Simulation summary

Compound	Symmetry	Case	Theory	Remark	Density of states within about 0.4 eV of the Fermi energy [states/eV per atom]
TaTi	P-6m2	3/3 SL	vdW-DF-C09	-	1.347
MgSnSe2	P4/mmm	1 + 1 superlattice	PBEsol	-	0.110
Sb (antimony)	I41/amd	-	PBEsol	-	0.541
Hf3Al	Pmmn	-	PBEsol	-	0.800
Nb2Te2Se	C2/m	-	WC	-	0.428
Ti2Si	P4/nmm	-	WC	-	0.903
Sc4RuCu2Ga	R-3m	-	r²SCAN	-	0.551
BaSrCoGe	Pm	1/1 SL	optB88-vdW	-	1.104
Nb6InSn	P-4m2	2 + 2 superlattice	TM	doubtful: the average over energy may be far from the value at the Fermi level itself, and can even change the other way	1.234
Ag4Au2InSn	P3m1	2 + 2 superlattice	LDA	-	0.297
LaAuInGa2	Imm2	-	PBEsol	-	0.309
Pt3Au	Pm-3m	-	LDA	doubtful	1.178